At the DFT (r2SCAN) level, the CTiV (110) surface (space group I-42d, No. 122) (7.3 Å thick layer) shows a mean distance to the closest neighbouring atom of 2.034 Å, a slab thickness between the outermost nuclei of 6.518 Å and a shortest interatomic contact of 1.983 Å.

At the hybrid DFT (HSE06) level, BiCuIn4Se8 (space group R3m, No. 160) shows a computed gap between the highest occupied and lowest unoccupied levels of 0.147 eV.

At the DFT (r2SCAN) level, a F dopant on an O site (FO) (site 5 of 8) in GeHf2O8Sn (space group Pm, No. 6) (1-in-16 replacement) shows a substitution energy of 0.7 eV.

At the r2SCAN+D3(BJ) level, the (11-20) surface of FrKCl2 (space group R-3m) (9.3 Å film) shows a computed minimum direct band gap of 4.757 eV.

At the DFT (r2SCAN) level, the (010) surface of Ga2AlBAs4 (space group Cm) (5.7 Å film) shows an ionization energy of 5.3 eV.

According to DFT (LDA), Ir6MnW (space group P-6m2, No. 187) (remark: not the ground state; doubtful: it includes the strain energy of another functional's geometry) has an E_form of -0.2 eV atom⁻¹.

At the EAM (force field) level, AgFePd3 (space group C2/m, No. 12) shows a θ_D from elastic constants of 274.2 K.

At the MS-PBEl level, Al6GaInRh8 (space group I4/mmm, No. 139) shows a density of electronic states g(E) within roughly 0.4 eV on either side of the Fermi level of 0.358 states/eV per atom.

According to r2SCAN+D3(BJ), a sheet of Bi2Sb4Se4Te5 (space group Cm) (1 layer) has a computed minimum direct band gap of 0.898 eV.

According to DFT (r2SCAN), F substituting for O in RuO2 (space group P42/mnm) (1 in 16) has a unit-cell edge length a of 4.497 Å, a lattice parameter c of 3.124 Å, a ⟨d⟩ from the doped site to its 3 NNs of 2.090 Å and an atomic volume change ΔΩ/Ω_0 of 1.007 %.

According to DFT (LDA), zinc gallium selenide (space group P-42m, No. 111) has a computed largest gap near E_F of 1.003 eV and a computed gap between the highest occupied and lowest unoccupied levels of 1.003 eV. When ZnGa2Se4 (phase not stated) is measured, the band gap is 2.2 eV (298 K, approximate).

At the DFT (r2SCAN) level, a neutral O interstitial in InGa2P3 (space group P2) (24-atom cell) shows a maximum host-atom displacement of 0.480 Å.